First-principles data

crystal; system; functional; remark; result
adsorbed Si3H8 → adsorbed SiH3SiH2SiH2 + adsorbed H on Ni/Si-terminated NiSi(111) bearing 1.9 acac ligands per nm²; 1.54 nm² cell, acac: acetylacetonate; r2SCAN+rVV10//rev-vdW-DF2; the same calculation in rev-vdW-DF2 missed its lab check on clean surfaces' barriers; "reverse activation energy relative to the separately adsorbed products 1.71 eV; apparent activation barrier, referenced to the gas-phase reactant -0.23 eV"
the reaction HCOOH* → CHOH* + O* on Ru(0001) precovered with 1.3 cod per nm²; 1.59 nm² cell, cod: 1,5-cyclooctadiene; RPBE//rev-vdW-DF2; an adsorbed state may be short-lived; reverse activation energy relative to the separately adsorbed products 0.91 eV